{"formula": "MgSO3·5H2O", "sg": "P1", "xc": "r2SCAN+rVV10", "crystallographic density D_x [g cm⁻³]": 1.86, "energy above the convex hull of competing phases [meV atom⁻¹]": 31, "crystal binding energy relative to isolated atoms [eV per atom]": 3.88}